formula & theory & remark & result \\
\hline
In(001) (I4/mmm)/PbPo(100) (Fm-3m) & r²SCAN+rVV10 & this method failed a lab check: work of separation & interface separation energy 0.590 J m-2 \\
MgAu(111) (Pm-3m)/BaSi$_2$O$_5$(100) (Pnma) & r²SCAN+rVV10 & this method failed a lab check: work of separation & interface separation energy 0.937 J m-2 \\
P63/mmc Ti2AlN(0001) on Ia-3 Y2O3(110) & r²SCAN+rVV10 & this method failed a lab check: work of separation & interface separation energy 1.86 J m-2 \\
Ni(001) on Ga2O3(100) (β-gallia structure) & r²SCAN+rVV10 & this method failed a lab check: a work of adhesion's change between two substrates & work of interfacial separation per unit area 1.15 J m-2; work of adhesion (capped at twice the metal surface energy) 1.15 J m-2; θ$_c$ 127 ° \\
Al(111) (Fm-3m)/ThNi$_2$(10-11) (P6/mmm), coincidence cell 2 & r²SCAN+rVV10 & - & interface separation energy 2.95 J m-2; d$_{min}$ (film–substrate) 2.32 angstrom; work function difference (film minus the substrate) 0.791 eV \\
Pt(111) on Bi2O3(010) (bismite structure) & r²SCAN+rVV10 & this method failed a lab check: a work of adhesion's change between two substrates & work of interfacial separation per unit area 1.01 J m-2; work of adhesion (capped at twice the metal surface energy) 1.01 J m-2; θ$_c$ 121 ° \\
Immm LiC(011) on I-42d AgAlS2(101) & r²SCAN+rVV10 & - & interface separation energy 0.862 J m-2; d$_{min}$ (film–substrate) 2.01 angstrom; interface dipole (ID) -1.95 eV \\
In(101) (I4/mmm)/NdBO$_3$(011) (Pnma), coincidence cell 3 & r²SCAN+rVV10 & this method failed a lab check: work of separation & interface separation energy 0.645 J m-2 \\
Fe(110) (Im-3m)/TbZn(110) (Pm-3m) & r²SCAN+rVV10 & - & interface separation energy 3.24 J m-2; d$_{min}$ (film–substrate) 2.54 angstrom; work function difference (film minus the substrate) 1.16 eV \\
Au(111) on N-ended Ta2N(0001) (ε-Fe2N structure) & r²SCAN+rVV10 & - & work of interfacial separation per unit area 1.28 J m-2; work of adhesion (capped at twice the metal surface energy) 1.28 J m-2; θ$_c$ 87.5 °; interfacial separation 1.92 angstrom \\
R-3c LaAlO3(0001) on Fm-3m K2Pt(111) & r²SCAN+rVV10 & - & interface separation energy 0.928 J m-2; d$_{min}$ (film–substrate) 2.63 angstrom; interface dipole (ID) 0.934 eV \\
P42/mnm IrO2(110) on P63/mmc La(0001) & r²SCAN+rVV10 & - & interface separation energy 5.38 J m-2; d$_{min}$ (film–substrate) 2.29 angstrom; work function difference (film minus the substrate) 2.78 eV \\
CaF$_2$(110) (Fm-3m)/Ba$_2$TiO$_4$(10-1) (P2$_1$/c) & r²SCAN+rVV10 & - & interface separation energy 0.994 J m-2; d$_{min}$ (film–substrate) 2.23 angstrom; interface dipole (ID) -0.292 eV \\
C(0001) (P6$_3$/mmc)/BaTiO$_3$(100) (P4mm), coincidence cell 2 & r²SCAN+rVV10 & this method failed a lab check: work of separation & interface separation energy 0.432 J m-2 \\
P63/mmc Lu(10-11) on P6222 NbSi2(10-10), fit 4 & r²SCAN+rVV10 & - & interface separation energy 3.57 J m-2; d$_{min}$ (film–substrate) 2.62 angstrom; work function difference (film minus the substrate) -0.957 eV \\
NiSi$_2$(111) (Fm-3m)/Si(111) (Fd-3m) & r²SCAN+rVV10 & this method failed a lab check: work of separation & interface separation energy 2.91 J m-2 \\